First-principles data

Task: estimate the r²SCAN result for Al9PdAg5 (#146) (biaxial ε∥ = +3.6%, (10-10) plane).
Answer: lattice parameter c 16.47 angstrom, ρ 5.484 g cm⁻³, average nearest-neighbor distance ⟨dNN⟩ 2.608 angstrom, shortest Ag–X distance (X in the first shell) 2.614 angstrom, maximum distance from Ag to its first-shell neighbors 3.380 angstrom and lattice strain perpendicular to the (10-10) planes -3.307 %

Q: What does HSE06 give for PbRbCl3 (#148) (biaxial ε∥ = +0.8%, (11-20) plane)?
A: The lattice parameter c is 21.58 angstrom, the ρ is 3.538 g cm⁻³, the average nearest-neighbor distance ⟨dNN⟩ is 2.926 angstrom, the shortest Rb–X distance (X in the first shell) is 3.267 angstrom, the maximum distance from Rb to its first-shell neighbors is 3.401 angstrom and the lattice strain perpendicular to the (11-20) planes is -0.990 %.

Q: What does HSE06 give for rhombohedral BiFeO3 (R3c) (+1% biaxial strain in the (11-20) plane)?
A: The lattice parameter c is 14.12 angstrom, the ρ is 8.162 g cm⁻³, the average nearest-neighbor distance ⟨dNN⟩ is 1.999 angstrom, the shortest Bi–X distance (X in the first shell) is 2.218 angstrom, the maximum distance from Bi to its first-shell neighbors is 2.597 angstrom and the lattice strain perpendicular to the (11-20) planes is -0.599 %.
Experiment gives unstrained BiFeO3 (rhombohedral R3c) a density of 8.33 g/cm³ (powder, X-ray density, XRD Rietveld). Experiment gives unstrained BiFeO3 (rhombohedral perovskite, R3c) a = 5.574, c = 13.856 Å (powder, calcined at 840 C, multiphase sample, XRD Rietveld).

Q: What does r²SCAN give for MoZr2Ge2 (#127) (biaxial ε∥ = +2%, (100) plane)?
A: The lattice parameter c is 3.905 angstrom, the ρ is 7.713 g cm⁻³, the average nearest-neighbor distance ⟨dNN⟩ is 2.642 angstrom, the shortest Ge–X distance (X in the first shell) is 2.557 angstrom, the maximum distance from Ge to its first-shell neighbors is 2.880 angstrom and the lattice strain perpendicular to the (100) planes is -1.812 %.

Task: estimate the PBEsol result for CoMnGe (#107) (remark: doubtful).
Answer: lattice parameter c 8.810 angstrom

Q: What does HSE06 give for FeLa2LiO6 (#148) (biaxial ε∥ = -1%, (11-20) plane) (remark: not the ground state)?
A: The lattice parameter c is 12.92 angstrom, the ρ is 6.565 g cm⁻³, the average nearest-neighbor distance ⟨dNN⟩ is 1.967 angstrom, the shortest Li–X distance (X in the first shell) is 2.010 angstrom, the maximum distance from Li to its first-shell neighbors is 2.030 angstrom and the lattice strain perpendicular to the (11-20) planes is 0.761 %.

Task: estimate the r²SCAN result for Sn3Pd2 (#194) (biaxial ε∥ = -1.5%, (10-10) plane).
Answer: lattice parameter c 12.93 angstrom, ρ 8.890 g cm⁻³, average nearest-neighbor distance ⟨dNN⟩ 2.722 angstrom, shortest Sn–X distance (X in the first shell) 2.688 angstrom, maximum distance from Sn to its first-shell neighbors 3.496 angstrom and lattice strain perpendicular to the (10-10) planes 1.809 %

Task: estimate the r²SCAN result for BaPd2Ga (R-3m) (remark: doubtful).
Answer: lattice parameter c 16.77 angstrom and shortest Ba–X distance (X in the first shell) 3.293 angstrom